Calculated properties

| Formula | Space group | Case | Functional | Remark | Result |
|---|---|---|---|---|---|
| pyridine adsorbed on bare monoclinic HfO2(001) | - | molecular adsorption, coverage 0.95 nm⁻² | RPA+rSE@PBEsol//r2SCAN+rVV10 | not checked against measurements; the surface is metastable, as it has a lower form; a bond of the surface opens | adsorption energy (negative if bound) -2.13 eV |
| a-Si3N4 with an areal density of 4.3 per nm² for NH2 and 4.3 per nm² for NH | - | tris(acetylacetonato)ruthenium adsorbed on a full inhibitor layer of acetic acid (bound by AcOH + NH2* → C2H3O2* + NH3; 4.3 per nm²), cell footprint 1.16 nm² | transition-state theory on r2SCAN+rVV10 | not checked against measurements; crowded by its periodic images; one patch of a glass that a learned potential made; the slab has a lower form; with estimated vibrations | Arrhenius activation energy of molecular desorption (250 °C) 0.86 eV; log10 of the prefactor of molecular desorption in s⁻¹ (250 °C) 19.3; log10 of the rate constant of molecular desorption in s⁻¹ (150 °C) 9.0; log10 of the rate constant of molecular desorption in s⁻¹ (250 °C) 11.0; log10 of the rate constant of molecular desorption in s⁻¹ (350 °C) 12.3 |
| amorphous form of InGaZnO4 | - | O atom (bonded to 1 In, 1 Ga and 2 Zn; 3.81 Å from the defect) at interstitial H (charge +1; as a hydroxyl; nearest metals Ga at 2.5 Å, Zn at 2.5 Å, Zn at 2.7 Å, Ga at 2.8 Å and Ga at 3.0 Å) | LAK on r2SCAN geometries | such values missed their lab check; a learned potential made the glass; includes a lasting rearrangement of the glass | quadrupole coupling C_Q of ¹⁷O 2.54 MHz |
| cubic ZnTe | F-43m, cubic | antiphase boundary on (110), laterally shifted from the ideal geometry, under 2% biaxial tension in the fault plane | r2SCAN | - | expansion normal to the fault 0.138 Å |
| otherwise hydrogen-passivated GaN(0001) with an in-plane strain of +1.5% | - | reaction NH3(g) + CH3* → NH2* + CH4(g) (exchange with a surface group; the molecule's H atom bonds to the surface group's C atom, and the rest of the molecule stays on the surface) at a surface Ga atom, three out of four top-layer atoms carry H, as does an Ga next to the site, 1.08 nm² simulation cell | ωB97M-V//r2SCAN+rVV10 | not checked against measurements | activation barrier (from the adsorbed state) 1.68 eV; transition-state energy (relative to the separated reactants) -0.27 eV; reverse barrier (from the adsorbed products) 0.40 eV |
| bulk Ga2O3 crystal | C2/m | etch reaction 1/2 Ga2O3(s) + 3 HCl(g) + CO(g) → GaCl3(CO)(g) + 1.5 H2O(g) | rev-vdW-DF2//r2SCAN+rVV10 | only r2SCAN+rVV10 has a lab check's verdict | overall reaction energy per atom removed -0.50 eV |
| CH(ads) on Si-terminated t-MoSi2(112) with preadsorbed Si (7.3 nm⁻²) | - | 1.24 nm² of surface per periodic cell | optB88-vdW//rev-vdW-DF2 | the same calculation in rev-vdW-DF2 missed its lab check on clean surfaces; the surface itself rearranges; the search may have missed a lower arrangement of the layer | change in adsorption energy from the clean surface (positive if weaker) 0.30 eV |
| cubic RuAl | Pm-3m, cubic | randomly placed S atoms on Al sites, 12% of Al sites, equivalent to 6.1 per 100 total lattice sites | PBEsol | - | typical distance from S to the nearest S 3.76 Å; typical distance from S to the nearest Al 2.92 Å; typical distance from S to the nearest Ru 2.33 Å; typical distance from Al to the nearest Al 2.88 Å; typical distance from Al to the nearest Ru 2.54 Å; typical distance from Ru to the nearest Ru 2.86 Å |
| an isolated pair of neutral Li and Pt atoms | - | lowest electronic state found, relative to the separate atoms | scalar-relativistic LDA | not checked against measurements; lacks spin-orbit coupling, which matters here | interaction energy (1.3 Å apart) 4.145 eV; interaction energy (1.4 Å apart) 1.649 eV; interaction energy (1.5 Å apart) 0.032 eV; interaction energy (1.6 Å apart) -1.054 eV; interaction energy (1.8 Å apart) -2.592 eV |
| OH-terminated α-cristobalite SiO2(101) with 4.9 single Si-OH groups per nm² | - | band of the Si-O stretch of OH bonded to Hf and Si (mixed with the motion of the slab's own bonds; one mode per cell) at the reacting site before the step O-HfCl3* + H2S → O-HfCl2(SH)* + HCl (earlier: HfCl4 binds at O-H and loses Cl as HCl), cell covering 1.6 square nanometres | rev-vdW-DF2 | - | mean length of the stretching bonds 1.688 Å |
| cyclo[C(CHCH2)CHCHCHCH]* + O* → cyclo[C(CHCH)CHCHCHCH]* + OH* on Ir(211) | - | - | optB88-vdW//rev-vdW-DF2 | the same calculation in rev-vdW-DF2 missed its lab check | activation barrier from the separately adsorbed reactants 1.67 eV |
| 3R-MoS2 | R3m | interstitial Ta | HSE06 | a lower state may be missing; a further charge may be stable; this method missed its lab check | highest stable charge 3 e; lowest stable charge 0.00 e |
| gas-phase reaction SiH2Br2 + H2O → SiHBr2(OH) + H2 | - | - | r2SCAN-D4//PBE0-D3(BJ) | not checked against measurements; the barrier from the reactants' complex may be much higher | activation enthalpy at 298 K (one step, from separated reactants) 118.2 kJ/mol |
| amorphous multicomponent oxide with In, Ga and Zn cations in a mole ratio of 2:1:3 | - | O atom (bonded to 2 In and 2 Zn; 3.42 Å from the defect) at an O vacancy holding one H (charge +1; as H on metal; the missing O was bonded to 2 In and 2 Zn; nearest metals In at 1.9 Å, Zn at 1.9 Å, In at 2.4 Å, Zn at 2.4 Å and Zn at 3.7 Å) | r2SCAN | such values missed their lab check; a learned potential made the glass | quadrupole coupling C_Q of ¹⁷O -1.29 MHz; field-gradient asymmetry η 0.67 |
| second transition state in the aqueous cleavage of the Si-N bond of Si(NH2)3-NH2 (a cluster model of silicon nitride) by OH⁻ with N(CH3)4⁺ | - | 3 further explicit waters, etchant at 1 mol/L, its parts already together, associative path; at this point: H transfer | ωB97M-V/SMD//B3LYP-D4 | - | Si-N Wiberg bond order (bond to the leaving group) 0.51; intrinsic atomic orbital charge on the central Si 1.70 e; intrinsic atomic orbital charge on the leaving N -0.91 e |
| process MoO2FCl(g) + e⁻ → MoO2Cl(g) + F⁺(g) + 2e⁻ | - | - | B2GP-PLYP-D3(BJ)//ωB97X-D3(BJ) | not checked against measurements | thermochemical threshold energy at 0 K 23.00 eV |
| Σ3 (111)[1-10] symmetric tilt grain boundary in diamond-cubic C | - | - | HSE06 | from thin grains and few k-points, so it can be tenths of an eV off | calculated band gap 5.83 eV; highest occupied level relative to the bulk valence band maximum 0.06 eV; lowest empty level relative to the bulk conduction band minimum 0.53 eV |
| pair of neutral Y and Ir atoms in vacuum | - | collision: head-on, energy: CM frame, electronic state: lowest found | scalar-relativistic r2SCAN | not checked against measurements | distance of closest approach (at 300 eV) 0.946 Å; distance of closest approach (at 1000 eV) 0.711 Å; distance of closest approach (at 3000 eV) 0.522 Å |
| amorphous In-Ga oxide (In:Ga = 3:1) | - | O atom (bonded to 2 In and 2 Ga at 1.91 to 2.42 Å), defect-free, quenched sample 3 | r2SCAN | such values missed their lab check; a learned potential made the glass | quadrupole coupling C_Q of ¹⁷O -3.24 MHz; field-gradient asymmetry η 0.23 |
| the reaction H2O* + O* → 2 OH* on Si-terminated TaSi2(10-12) | - | - | r2SCAN+rVV10//rev-vdW-DF2 | the same calculation in rev-vdW-DF2 missed its lab check; the surface itself rearranges | activation barrier from the separately adsorbed reactants 0.17 eV |
| NiSi(010) surface step CH2CHC(ad) → CHCHC(ad) + H(ad) (Ni/Si-terminated, cell edges b < a < c) | - | - | rev-vdW-DF2 | not checked against measurements | reaction energy (each species adsorbed separately) 0.17 eV |
| Si | Fd-3m, cubic | ordered alloy with Sb on 1 of 16 Si sites, Si15Sb (F-43m), uncharged cell, stretched in the [111] direction with all other strains free to relax | r2SCAN | - | transverse strain (along [1-10], at 1% tensile strain) -0.2 %; transverse strain (along [1-10], at 2.5% tensile strain) -0.6 %; transverse strain (along [1-10], at 5% tensile strain) -1.1 %; transverse strain (along [1-10], at 7.5% tensile strain) -1.4 %; transverse strain (along [1-10], at 10% tensile strain) -1.6 %; transverse strain (along [1-10], at 12.5% tensile strain) -1.8 % |
| hydroxylated (111) surface of bixbyite-type In2O3 with a bridging OH coverage of 3.4 nm⁻² | - | C atom (in C2H5S; bonded to 3 H and C) of the adsorbed product of the step OH* + EtSH → SEt* + H2O, surface concentration Γ = 0.56 nm⁻² | r2SCAN+rVV10 | the product may have lower forms | bond length C-H 1.09 Å; bond length C-C 1.52 Å; height above the adsorbate-free surface's top heavy atom 2.4 Å |
| 180° domain boundary on (31-40) in wurtzite MgSe | - | kinked IDB*, kink spacing 3½ cells, migrating by kink motion, +3% biaxial strain perpendicular to the polar axis | r2SCAN+rVV10 | - | mean bond length of Mg (inside a domain) 2.597 Å; mean bond length of Mg (at the wall) 2.599 Å; mean bond length of Mg (at the moving wall's transition state) 2.610 Å |
| orthorhombic BaIn2 | Imma, orthorhombic | relaxed using the r2SCAN functional, a the shortest axis and c the longest | PBEsol + Boltzmann transport with a constant mean free path | the same calculation in r2SCAN missed its lab check | ordinary weak-field Hall coefficient at 295 K (negative if electron-like) (field along a) 3.61 ×10⁻¹⁰ m³/C; ordinary weak-field Hall coefficient at 295 K (negative if electron-like) (field along b) 8.17 ×10⁻¹⁰ m³/C; ordinary weak-field Hall coefficient at 295 K (negative if electron-like) (field along c) 2.96 ×10⁻¹⁰ m³/C; ordinary weak-field Hall coefficient at 295 K (negative if electron-like) (averaged over directions) 4.91 ×10⁻¹⁰ m³/C |
| pair of neutral I and Ba atoms in vacuum | - | vs. Ecm, classical scattering on the repulsive part of V(r), lowest state found | scalar-relativistic r2SCAN | not checked against measurements | momentum-transfer cross section (at 100 eV) 6.78 Å²; momentum-transfer cross section (at 300 eV) 4.09 Å²; momentum-transfer cross section (at 1000 eV) 2.20 Å²; momentum-transfer cross section (at 3000 eV) 1.15 Å² |
| the gas-phase dissociative electron attachment e⁻ + IrH(PF3)2 → IrH(PF3)⁻ + PF3 | - | - | PBE0-D3(BJ)//ωB97X-D3(BJ) | not checked against measurements; includes a large, rough spin-orbit shift | thermochemical threshold energy at 0 K -0.10 eV |
| gas-phase dissociative electron attachment e⁻ + BH2(OMe) → BH(OMe)⁻ + H | - | - | ωB97M-V//ωB97X-D3(BJ) | not checked against measurements | thermochemical threshold energy at 0 K 4.32 eV |
| wurtzite AlN with Sr on 8.33% of the cation sites and Sn on 8.33% of the cation sites | - | stress-free, one quasi-random Al40Sr4Sn4N48 cell, single domain | r2SCAN | not checked against measurements | elastic constant C11 322 GPa; elastic constant C12 125 GPa; elastic constant C13 104 GPa; elastic constant C33 314 GPa; elastic constant C44 95 GPa |
| gas-phase reaction AlFI2 → AlI2 + F | - | - | PBE0-D3(BJ) | not checked against measurements | reaction enthalpy at 298 K 597.2 kJ/mol; reaction entropy at 298 K and 1 bar 137 J/(mol K) |
| gaseous AlMe2(OH)⁺ | - | doublet, cation of: hydroxodimethylaluminium | ωB97X-D3(BJ) | - | zero-point energy 2.246 eV |
| amorphous multicomponent oxide with In, Ga and Zn cations in a mole ratio of 2:1:1 | - | Ga atom (bonded to 4 O; 2.82 Å from the defect) at interstitial H (charge -1; as a hydroxyl; nearest metals In at 2.6 Å, In at 2.7 Å, Zn at 2.8 Å, Ga at 2.8 Å and Zn at 3.2 Å) | r2SCAN | such values missed their lab check; a learned potential made the glass; it may ionize in a larger cell; metals trap two of the electrons, and in HSE06 such forms are almost never as stable as charge +1 | quadrupole coupling C_Q of ⁷¹Ga -26.0 MHz; field-gradient asymmetry η 0.84 |